Simulation summary

PBEsol+DMFT gives eta-Mn3N2 [I4/mmm] a largest screened d-shell local moment in the paramagnetic phase of 4.178 Bohr magnetons and a largest instantaneous d-shell moment m_inst of 4.286 Bohr magnetons.
r2SCAN predicts that a P-for-Ge substitution (P_Ge) (site 6 of 6) in SnSi₆CGe₆ [Cm, no. 8] (on 1 of 18 sublattice sites) has a lattice parameter a of 16.60 Å, a unit-cell parameter b of 3.874 Å, a cell length c of 9.422 Å, an average bond length at the dopant site (4 nearest neighbors) of 2.431 Å and an atomic volume change ΔΩ/Ω_0 of -0.629 %.
r2SCAN gives GaAl₅As₄Sb₂ [P3m1, no. 156] a lattice parameter a of 4.118 Å and a cell length c of 20.41 Å.
optB88-vdW gives Au₃InBi₂ [Cmcm, no. 63] (remark: doubtful: it includes the strain energy of another functional's geometry) a ΔH_f of 0.0 eV/atom.
optB88-vdW gives KLaS₂(112̄0) surface [R3̄m, no. 166] (d_slab = 12.7 Å) an electron affinity (EA) of 2.3 eV.
PBEsol gives MnFe2ZnN [P4/mmm] a calculated VBM–CBM gap of 0.0 eV.
r2SCAN gives Pd₃Te₂(100) surface [Cmcm, no. 63] (d_slab = 3.9 Å) a density of states within about 0.2 eV of the Fermi energy of 0.583 states/eV per atom.
r2SCAN gives neutral Al on the P site (Al_P) (site 1 of 3) in Ga₆Al₂P₃As₅ [Pm, no. 6] (32-atom supercell) (remark: doubtful: the moment doesn't fit the electron count, so bands are partly filled on this k-mesh) a total magnetization of the cell of 0.593 Bohr magnetons and a largest local spin magnetic moment μ_spin of 0.087 Bohr magnetons.
r2SCAN predicts that BiVO₄(100) surface [C2, no. 5] (d_slab = 9.5 Å) has an electron affinity (EA) of 4.8 eV.
optB88-vdW gives Mg₂Y₃Au₃Zn(010) surface [Amm2, no. 38] (d_slab = 19.5 Å) (remark: doubtful: it includes the strain energy of another functional's geometry) a surface formation energy of 1.6 J/m2.
r2SCAN gives PtIn₄(101) surface [P4/nbm, no. 125] (d_slab = 8.5 Å) (remark: doubtful: it includes the strain energy of another functional's geometry) a surface formation energy of 0.7 J/m2.
LDA gives a C-for-N substitution (C_N) (site 5 of 7) in Hf₅ZrVN₇ [R3m, no. 160] (doped with 4.76% carbon) a density of states within about 0.4 eV of the Fermi energy of 0.405 states/eV per atom and a largest local spin magnetic moment μ_spin of 0.002 Bohr magnetons.